Calculated properties

At the MS-PBEl level, the (100) facet of orthorhombic scandium titanium nitride (ScTiN) in Pnma (10.6 Å thick layer) (remark: doubtful: it includes the strain energy of another functional's geometry) shows a surface energy of 1.65 J/m2.
According to MACE-MPA-0 (machine-learned potential), rhombohedral Ir-Ni compound IrNi (10-10) in R-3m (6.1 Å thick layer) has a surface energy of 2.33 J/m2.
At the hybrid DFT (HSE06) level, a neutral sulfur self-interstitial (S(i)) in orthorhombic ZnHgSTe in I212121 (32 atoms/cell) shows a calculated widest gap near the Fermi level of 1.270 eV and a calculated gap between filled and empty levels of 1.270 eV.
According to DFT (PBEsol), rhombohedral scandium indium nitride (Sc4In3N7) in R3 has a static permittivity of 44.4.
At the DFT-LDA level, a (010) film of BeZnS2 (about 12 Å thick ({10-10} on the underlying hexagonal axes), with Te for the outermost S) shows a calculated band gap of 1.21 eV.
At the DFT (r2SCAN) level, Pt substituting for Ge in MgGeP2 in I-42d (1 in 8) shows a substitution energy of 1.29 eV.
At the DFT (PBEsol) level, Ga2GeBi in I-42d shows a density of states within about 0.4 eV of the Fermi level of 0.479 states/eV per atom.
According to DFT (r2SCAN), S substituting for P in PdP3 in Im-3 (1 in 24) has a substitution energy of 0.47 eV.
According to SevenNet-0 (machine-learned potential), tetragonal yttrium iridium silicide (Y2IrSi2) in P4/mbm (remark: without LO-TO splitting) has a top optical phonon of 388 cm-1.
According to DFT-LDA, monoclinic SbAsSe4 in Cm (remark: doubtful: it includes the strain energy of another functional's geometry) has an energy of mixing from AsSe2 and SbSe2 in the C2/m structure of 11.51 meV/atom.
At the MACE-MPA-0 (machine-learned potential) level, trigonal cesium indium vanadium chloride (CsInVCl6) in P312 (remark: not the ground state) shows a lowest optical phonon at the zone centre (negative if imaginary) of 44.02 cm⁻¹.
At the r2SCAN+rVV10 level, monoclinic Ru-Ni-Al compound RuNi4Al5 (100) in C2/m (5.9 Å thick layer) shows a work function of 4.41 eV.